| crystal | space group | system | functional | remark | result |
|---|---|---|---|---|---|
| hexagonal Co | P6₃/mmc, #194 | kink in the alternating A- and B-type close-packed steps on the (0001) surface, unreconstructed, from vicinal (1̄ 3 2̄ 18), kink spacing 6.1 Å, terrace width 7.7 Å, averaged over A and B steps | PBEsol | the same calculation in r2SCAN+rVV10 missed its lab check | kink energy 219 meV; average thermal kink spacing estimated at 25 °C for non-interacting kinks 610 nm; average thermal kink spacing estimated at 200 °C for non-interacting kinks 26 nm; average thermal kink spacing estimated at 400 °C for non-interacting kinks 5.6 nm |
| amorphous In-Ga oxide (In:Ga = 1:5) | - | Ga atom (bonded to 4 O; 2.70 Å from the defect) at an O vacancy (charge +2; the missing O was bonded to 4 Ga; nearest metals Ga at 2.1 Å, Ga at 2.3 Å, Ga at 2.4 Å, Ga at 2.7 Å and Ga at 3.1 Å) | LAK on r²SCAN geometries | such values missed their lab check; a learned potential made the glass; includes a lasting rearrangement of the glass | C_Q(⁷¹Ga) -15.0 MHz |
| amorphous HfO2 with 6.7 F per nm² | - | surface Hf atom (bonded to 3 O and 3 F, and to N of the adsorbate; 2.7 Å below the adsorbate-free surface's top heavy atom) beside intact adsorbed HNMe2, coverage 0.84 per nm² | r²SCAN+rVV10 | one small patch, and a learned potential made the glass; the surface is metastable, as it has a lower form; a bond of the surface opens | shortest Hf–O bond length 1.98 angstrom; longest Hf–O bond length 2.05 angstrom; shortest Hf–F bond length 2.20 angstrom; longest Hf–F bond length 2.26 angstrom; distance from surface Hf to the bonded N atom of the adsorbate 2.36 angstrom |
| amorphous In-Ga-Zn oxide (In:Ga:Zn = 2:1:3) | - | O atom (bonded to 1 In and 3 Zn; 2.58 Å from the defect) at interstitial H (charge +1; as a hydroxyl; nearest metals Zn at 2.4 Å, Zn at 2.5 Å, In at 2.5 Å, Ga at 2.7 Å and In at 2.7 Å) | r2SCAN | not checked against measurements; a learned potential made the glass; includes a lasting rearrangement of the glass; without the cell's charged background, about 0.2 eV higher per unit of positive charge; with the core hole its sign may differ | O 1s binding energy shift without final-state effects, relative to the O average in the defect-free film -0.36 eV; change in the atom's initial-state O 1s binding energy on introducing the defect 0.24 eV |
| NH₂/NH-terminated β-Si₃N₄(0001) (6.0 and 6.0 nm⁻², respectively) | - | reaction N-H* + AlMeCl2 → N-AlCl2* + CH4 (first ligand exchange), 1.50 nm² supercell | transition-state theory on rev-vdW-DF2//r²SCAN+rVV10 | r2SCAN+rVV10 missed its lab check on barriers | base-10 log of the elementary-step rate constant, in s⁻¹, from the adsorbed initial state at 100 °C -5.5; base-10 log of the elementary-step rate constant, in s⁻¹, from the adsorbed initial state at 200 °C -1.5; base-10 log of the elementary-step rate constant, in s⁻¹, from the adsorbed initial state at 300 °C 1.1; base-10 log of the elementary-step rate constant, in s⁻¹, from the adsorbed initial state at 400 °C 3.0 |
| hydrogen interstitial (H_i) in amorphous Sn-Zn oxide with Sn:Zn = 1:2 | - | sample-averaged | HSE06 (relaxed in HSE06) + transition-state theory with r²SCAN prefactors | a learned potential made the glass; the activation energy is too high, to judge by measurements on In-Ga-Zn oxides | base-10 logarithm of the defect diffusivity in cm²/s at 100 °C, Fermi energy at the conduction band edge, with trapping at charge -1 -16.6; base-10 logarithm of the defect diffusivity in cm²/s at 200 °C, Fermi energy at the conduction band edge, with trapping at charge -1 -13.4; base-10 logarithm of the defect diffusivity in cm²/s at 300 °C, Fermi energy at the conduction band edge, with trapping at charge -1 -11.4; base-10 logarithm of the defect diffusivity in cm²/s at 400 °C, Fermi energy at the conduction band edge, with trapping at charge -1 -9.9 |
| monoclinic ZrO₂ | - | Ge-Ge pair (Ge_Zr–Ge_Zr), charge -1, spin 1/2, about C1 symmetry, nucleus: Zr with 7 O at 2.05 to 2.27 Å, 3.64 Å from the atom with the most spin | r²SCAN on HSE06 geometries | this charge is never the stable one; the isotropic part lacks core polarization; in a test radical the isotropic part was over 25% off the all-electron value | Zr-91 spin-dipolar hyperfine constant A_dip (A∥ = A_iso + 2A_dip) -1.16 MHz |
| hydrogen interstitial near the heterointerface of an amorphous HfO₂ film on amorphous SiO₂ | - | on the a-HfO₂ side, 4.0 Å from interface 1, bonds: 1 O at charge +2, 3 Hf at charge -1 | HISS | one site in one model; the glass itself may hold the carrier; not converged with the cell's size; the same calculation in HSE06 missed its lab check | Et − Ev (+2/+1), a-HfO₂ 0.48 eV |
| single Bi atom on freestanding monolayer 1H-MoSe₂ with an O_Se substitutional defect in the upper face | - | adsorption from the upper side, 81 sheet atoms per supercell | r²SCAN+rVV10 | - | HOMO level, with the atom-side vacuum level as zero -5.13 eV; energy of the lowest unoccupied state referenced to the atom-side vacuum level -4.07 eV |
| SiH₂(a) → SiH(a) + H(a) on the Si-terminated (112) face of the tetragonal polymorph of MoSi₂ | - | - | harmonic transition-state theory on RPBE//rev-vdW-DF2 | the surface itself rearranges | log₁₀(k_−1/s⁻¹), reverse step, per site with θ = 1 for each reacting adsorbate, T = 300 °C 5.3 |
| cubic diamond (C) | - | substitutional Li dopant (Li_C), overall spin moment 3 μB when the defect charge is 0, 2 μB when it is -1 | DD-r²SCAN | the spin is unsure | mass-weighted displacement ΔQ between charge states 0 and -1 0.70 amu^½ Å; peak atomic displacement for the 0/-1 charge-state pair 0.14 angstrom |
| one Si atom on free-standing graphene with a four-atom hole (one C and its three neighbours) | - | where it lands | r²SCAN+rVV10 | bonds of the sheet break open; the spin state depends on the k-mesh | total spin magnetic moment 1.98 Bohr magnetons |
| reaction MoCp2Cl2* → MoCpCl2* + (Cp)* on Mo(110) precovered with 9.1 CO per nm² | - | surface cell area 1.75 nm² | rev-vdW-DF2 | this method missed its lab check on clean surfaces' barriers; the barrier may be far too high, as the path may not begin at the reactant's lowest pose; any barrier to entering the layer is left out; no saddle, and the path may rise further | top of the proposed energy profile, with the gas-phase reactant as the zero of energy -0.89 eV |
| amorphous In-Ga-O with In:Ga = 2:1 | - | O atom (bonded to 2 In and 2 Ga; 2.52 Å from the defect) at interstitial H (charge -1; as H on metal; nearest metals Ga at 1.7 Å, In at 1.9 Å, In at 2.9 Å, In at 3.2 Å and Ga at 3.6 Å) | r2SCAN | such values missed their lab check; a learned potential made the glass; usually not the lowest form at this charge | ¹⁷O NMR quadrupolar coupling parameter C_Q -2.21 MHz; EFG tensor asymmetry 0.55 |
| wurtzite ZnO | P63mc | Tc on Zn's site, charge +2, spin 1/2, about Cs symmetry, nucleus: Zn with 4 O at 1.92 to 2.10 Å, 3.04 Å from the atom with the most spin, mean of 2 alike | DD-PBE0 on HSE06 geometries | the ground state is unsure; the isotropic part lacks core polarization | ⁶⁷Zn isotropic hyperfine interaction A_iso 3.89 MHz; b(⁶⁷Zn) (hyperfine convention A∥ = a + 2b) 0.25 MHz |
| Mn substituting for Ni at the Σ5 (310)[001] symmetric tilt grain boundary in fluorite NiSi2 | - | substituting for Ni 3.0 Å from the boundary plane, one solute atom per 0.92 nm² | r2SCAN | not checked against measurements | E_seg relative to a substitutional site in bulk NiSi₂ (negative if bound) 0.79 eV |
| FeAl | Pm-3m | in tension along [100], other stresses relaxed | r2SCAN | a lower, probably false magnetic state was set aside; run without spin, though a magnetic state lies lower at the highest stress; past the first instability in r2SCAN | d(Fe–Fe) (most elongated Fe–Fe bond, tensile strain ε = 7.5%) 3.053 angstrom; d(Fe–Fe) (most elongated Fe–Fe bond, tensile strain ε = 10%) 3.124 angstrom; d(Fe–Fe) (most elongated Fe–Fe bond, tensile strain ε = 12.5%) 3.195 angstrom; d(Fe–Fe) (most elongated Fe–Fe bond, tensile strain ε = 15%) 3.266 angstrom; d(Fe–Fe) (most elongated Fe–Fe bond, tensile strain ε = 17.5%) 3.337 angstrom; d(Fe–Fe) (most elongated Fe–Fe bond, tensile strain ε = 20%) 3.408 angstrom |
| a-InGaZnO (In:Ga:Zn = 4:1:1) | - | O atom (bonded to 2 In and 1 Ga; 3.18 Å from the defect) at interstitial H (charge -1; as H on metal; nearest metals Zn at 1.6 Å, In at 2.4 Å, Ga at 2.9 Å, In at 3.0 Å and In at 3.0 Å) | r2SCAN | such values missed their lab check; a learned potential made the glass; usually not the lowest form at this charge | ¹⁷O NMR quadrupolar coupling parameter C_Q 3.52 MHz; EFG tensor asymmetry 0.44 |
| CH₂CCHNCH₂(ads) → CH₂CCHNCH(ads) + H(ads) on Al/Cu-terminated θ-CuAl₂(101) | - | - | harmonic transition-state theory on optB88-vdW//rev-vdW-DF2 | the same calculation in rev-vdW-DF2 missed its lab check on barriers | log10 k_fwd (s⁻¹) at 200 °C 2.6; log10 k_fwd (s⁻¹) at 300 °C 4.5; log10 k_fwd (s⁻¹) at 400 °C 5.8; log₁₀(k_−1/s⁻¹), reverse step, per site with θ = 1 for each reacting adsorbate, T = 300 °C 8.5; log10 of the reactive sticking coefficient at 300 °C 0.0 |
| subsurface H_i in Cu(100) | - | adsorbate density 15.4 H nm⁻² (9/cell), lowest-energy position of the weakest-bound atom for depths from 2.15 to 4.3 Å, remaining adsorbates on the surface | rev-vdW-DF2 | metastable, as a structure with another adatom moved lies lower | lowest of the three vibrational frequencies of H (host atoms fixed) 607 1/cm; ν_mid(H) (middle of 3 modes, fixed host) 714 1/cm; highest of the three vibrational frequencies of H (host atoms fixed) 733 1/cm |
| amorphous In-Ga oxide (In:Ga = 1:1) | - | O atom (neighbours Ga at 1.86 Å (which has 4 O), In at 2.20 Å (6 O), In at 2.30 Å (3 O), In at 2.56 Å (6 O); 5.27 Å from the defect) at an O vacancy holding one H (charge 0; as H on metal; the missing O was bonded to 3 In and 1 Ga; nearest metals Ga at 2.1 Å, In at 2.5 Å, In at 2.7 Å, In at 3.2 Å and In at 3.2 Å) | HSE06 on r²SCAN geometries | not checked against measurements; a learned potential made the glass; this form is never the stable one in HSE06 | Fermi contact coupling A_iso of ¹⁷O -46.2 MHz; smallest-magnitude principal value of the ¹⁷O hyperfine tensor -36.1 MHz; principal ¹⁷O HFCC (middle in magnitude) -36.4 MHz; largest-magnitude ¹⁷O A-tensor principal component -66.3 MHz |
| the fourth transition state in the aqueous cleavage of the Si-O bond of SiF3-OSiH3 (a cluster model of SiO2) by H3PO4 | - | 1 further explicit water, etchant at 1 mol/L, associative path; at this point: H transfer | B3LYP-D4/C-PCM | - | r(Si–O_leaving) 1.927 angstrom; magnitude of the imaginary vibrational frequency 481 1/cm |
| amorphous In-Ga-Zn oxide (In:Ga:Zn = 1:3:6) | - | O atom (of a hydroxyl; neighbours Ga at 1.93 Å (which has 4 O), Ga at 1.98 Å (4 O); H at 0.975 Å; 0.98 Å from the defect) at interstitial H (charge +1; as a hydroxyl; nearest metals Ga at 2.4 Å, Ga at 2.5 Å, Zn at 2.8 Å, In at 3.4 Å and Zn at 3.5 Å) | LAK with a full core hole on r²SCAN geometries | such values missed their lab check; a learned potential made the glass | chemical shift of the O K absorption edge onset vs. the same atom with the defect absent 2.22 eV; centre-of-gravity shift of the O K-edge absorption spectrum with respect to the same atom in the defect-free cell 1.15 eV |
| Zr(C2H5)Cp2Cl adsorbed on Al-terminated D023-ZrAl3(110) | - | - | RPBE//rev-vdW-DF2 | the same calculation in rev-vdW-DF2 missed its lab check | E_f (vs. Zr(s), CH₄(g), HCl(g), H₂(g)) 11.40 eV |